Simulation summary

r2SCAN+rVV10 gives a (20-1)-oriented Tl3NdSe3 surface (space group P21/m) a γ_surf of 0.25 J/m².
r2SCAN gives the (11-2) surface of Be2Ge2SbAs3 (space group C2) (remark: may be polar) a γ_surf of 0.87 J/m².
r2SCAN gives Y2Ir (space group Pnnm) a shear modulus of 24 GPa and a modulus of elasticity of 64 GPa.
r2SCAN gives Li2Tl2GeS4 (space group C222) an electronic contribution to the dielectric constant from r2SCAN of 5.12.
PBEsol predicts that kieserite-type MgSeO4·H2O has a cell volume per atom of 10.8 Å³ per atom.
the study of a defect (r2SCAN, against HSE06's band edges) predicts that an interstitial H atom in ordered Ga0.75Al0.25N (space group Pm) has a defect formation energy E_f (EF at midgap, most favorable chemical potentials) of 2.01 eV.
r2SCAN predicts that Ag11Sb (space group C2/m) has a cell volume per atom of 18.1 Å³ per atom.
r2SCAN gives a dilute solid solution of gold in ZrNiPd2 (space group P63/mmc) a solution energy of Au on the Pd site of -0.13 eV, a solution energy of Au on the Pd site at saturation of 0.62 eV and a volume change per Au atom substituting for Pd of 3.5 Å³.
r2SCAN+rVV10 gives Cd3Te2Br2 (space group P-4m2) a magnetic moment per atom of 0.00 Bohr magnetons per atom.
r2SCAN predicts that the (11-20) surface of Zr30In5CBi18 (space group R-3m) has a γ_surf of 0.93 J/m².
r2SCAN predicts that a (100)-oriented Ag24BiO4(PO4)7 surface (space group I23) has a γ_surf of 0.49 J/m².
r2SCAN predicts that Pd7Se6 (space group Pm-3m) has a crystallographic density Dx of 8.21 g/cm³, an energy above the lowest-energy combination of other phases of 6 meV/atom, a cohesive energy of 3.74 eV/atom and a N(EF) of 0.42 per eV per atom.
r2SCAN+U gives Tl2Ba5Mn5(SO4)12 (space group P2) a calculated bandgap of 1.95 eV.
r2SCAN gives SrO2 (space group I4/mmm) a high-frequency dielectric constant of 3.10, a frequency of the lowest-lying optic mode at the zone centre of 114 cm⁻¹ and a wavenumber of the highest vibrational mode at the Brillouin zone center with TO–LO splitting of 928 cm⁻¹.
r2SCAN predicts that HfZr2O6 (space group Pca21) has a crystallographic density Dx of 7.46 g/cm³, an energy above the lowest-energy combination of other phases of 18 meV/atom and a cohesive energy of 7.61 eV/atom.
r2SCAN predicts that a (0001)-oriented TlV4S8 surface (space group R3m) has a γ_surf of 0.09 J/m².
r2SCAN predicts that a (112)-oriented Pd5Cu2Ga surface (space group P4/mmm) has a work function of 4.88 eV.
r2SCAN+rVV10 gives MnIn17Ga18As35Se (space group Pm) a cell volume per atom of 25.1 Å³ per atom.
r2SCAN predicts that Ba5Zn2(BO3)4F2 (space group C2/c) has a shear modulus of 27 GPa and a modulus of elasticity of 71 GPa.
HSE06 gives MgPa2O6 (space group P-31m) a calculated lowest direct bandgap of 4.97 eV and a calculated band gap with SOC of 4.58 eV.
r2SCAN+rVV10 gives CsCu2NbSe2S2 (space group Ama2) a crystallographic density Dx of 4.64 g/cm³, an energy above the lowest-energy combination of other phases of -1 meV/atom and a cohesive energy of 4.37 eV/atom.
r2SCAN predicts that Ti2TaCN2 (space group P63/mmc) has a calculated bandgap of 0.00 eV.
r2SCAN predicts that a (011)-oriented Pd2GaSn3 surface (space group Pcca) has a work function of 4.47 eV.
r2SCAN predicts that La4Ti3O12 (space group P-1) has a crystallographic density Dx of 6.11 g/cm³, an energy above the lowest-energy combination of other phases of 35 meV/atom and a cohesive energy of 6.98 eV/atom.
r2SCAN gives a (100)-oriented B1 manganese(II) oxide surface a r2SCAN molecular adsorption energy of NH3 of -0.56 eV.
r2SCAN predicts that LaIr2Si2 (space group I4/mmm) has a formation energy from the elements of -1.12 eV/atom.
r2SCAN predicts that La3MgAl8 (space group P-4m2) has a formation energy from the elements of -0.40 eV/atom.
r2SCAN predicts that SrCaAlTaO6 (space group F-43m) has an incompressibility of 191 GPa.
G0W0 from r2SCAN gives GaVO4 (space group R-3) a bandgap calculated with G0W0 of 4.97 eV.
r2SCAN gives cadmium fluoride (CdF2) (space group P42/mnm) a self-trapping energy EST of a hole of 0.62 eV and a hole polaron level depth (ε_pol − E_VBM) of 1.80 eV.
HSE06 gives Cu2V4O11 (space group C2/m) a formation energy from the elements of -2.03 eV/atom.
r2SCAN predicts that the (211) surface of KBa3Zn3Al2Si18 (space group P23) has a γ_surf of 0.88 J/m².